Compound, Space group, Case, Functional, Remark, Relative lowering of the 300 K lattice thermal conductivity [%], Extra thermal resistivity at T = 300 K [m K/kW]
3C-SiC, F-43m, "Au on Si's site, neutral, 3 unpaired electrons, 1e20 defects/cm³", HSE06 (partly with r2SCAN force constants) + T-matrix and Boltzmann transport, "the same calculation in r2SCAN missed its lab check; leaves out scattering by the defect's spin or reorientation; from a small supercell, whose images affect the defect strongly", 67, 3.8